Simulation summary

1. TiSi2 [Fddd], Pt on Ti's site, with a the shortest axis and c the longest: DFT (r2SCAN) (remark: not checked against measurements) formation energy relative to that of Pt's most stable site (extreme Ti-rich limit, where a native defect costs no energy) 1.38 eV, formation energy relative to that of Pt's most stable site (extreme Si-rich limit, where a native defect costs no energy) 0.00 eV, formation energy relative to that of Pt's most stable site (chemical potentials midway between their two extremes) 0.00 eV
2. RuAl [Pm-3m], Pt on Ru's site: DFT (PBEsol) (remark: not checked against measurements) formation energy relative to that of Pt's most stable site (extreme Ru-rich limit, where a native defect costs no energy) 0.00 eV, formation energy relative to that of Pt's most stable site (extreme Al-rich limit, where a native defect costs no energy) 0.00 eV, formation energy relative to that of Pt's most stable site (chemical potentials midway between their two extremes) 0.00 eV
3. TiSi [Pnma], Pt dopant on a Si site (PtSi): DFT (r2SCAN) (remark: not checked against measurements) formation energy relative to that of Pt's most stable site (extreme Ti-rich limit, where a native defect costs no energy) 0.00 eV, formation energy relative to that of Pt's most stable site (extreme Si-rich limit, where a native defect costs no energy) 2.65 eV, formation energy relative to that of Pt's most stable site (chemical potentials midway between their two extremes) 0.00 eV
4. RuSi [Pm$\bar{3}$m], Pt dopant on a Si site (PtSi): DFT (PBEsol) (remark: not checked against measurements) formation energy relative to that of Pt's most stable site (extreme Ru-rich limit, where a native defect costs no energy) 0.83 eV, formation energy relative to that of Pt's most stable site (extreme Si-rich limit, where a native defect costs no energy) 3.94 eV, formation energy relative to that of Pt's most stable site (chemical potentials midway between their two extremes) 2.39 eV
5. WSi$_2$ [I4/mmm], Pt dopant on a W site (PtW): DFT (PBEsol) (remark: not checked against measurements) formation energy relative to that of Pt's most stable site (extreme W-rich limit, where a native defect costs no energy) 3.86 eV, formation energy relative to that of Pt's most stable site (extreme Si-rich limit, where a native defect costs no energy) 0.00 eV, formation energy relative to that of Pt's most stable site (chemical potentials midway between their two extremes) 0.00 eV
6. VSi$_2$ [P6$_2$22], Pt dopant on a Si site (Pt$_{\mathrm{Si}}$): RPBE (remark: not checked against measurements) formation energy relative to that of Pt's most stable site (extreme V-rich limit, where a native defect costs no energy) 0.00 eV, formation energy relative to that of Pt's most stable site (extreme Si-rich limit, where a native defect costs no energy) 3.56 eV, formation energy relative to that of Pt's most stable site (chemical potentials midway between their two extremes) 1.13 eV
7. MoSi$_2$ [I4/mmm], Pt dopant on a Si site (PtSi): RPBE (remark: not checked against measurements) formation energy relative to that of Pt's most stable site (extreme Mo-rich limit, where a native defect costs no energy) 0.00 eV, formation energy relative to that of Pt's most stable site (extreme Si-rich limit, where a native defect costs no energy) 4.74 eV, formation energy relative to that of Pt's most stable site (chemical potentials midway between their two extremes) 0.72 eV
8. CuAl$_2$ [I4/mcm], Pt dopant on a Cu site (PtCu): RPBE (remark: not checked against measurements) formation energy relative to that of Pt's most stable site (extreme Cu-rich limit, where a native defect costs no energy) 0.00 eV, formation energy relative to that of Pt's most stable site (extreme Al-rich limit, where a native defect costs no energy) 0.00 eV, formation energy relative to that of Pt's most stable site (chemical potentials midway between their two extremes) 0.00 eV
9. TaSi2 [P6222], Pt on Si's site: DFT (PBEsol) (remark: not checked against measurements) formation energy relative to that of Pt's most stable site (extreme Ta-rich limit, where a native defect costs no energy) 0.00 eV, formation energy relative to that of Pt's most stable site (extreme Si-rich limit, where a native defect costs no energy) 2.84 eV, formation energy relative to that of Pt's most stable site (chemical potentials midway between their two extremes) 0.00 eV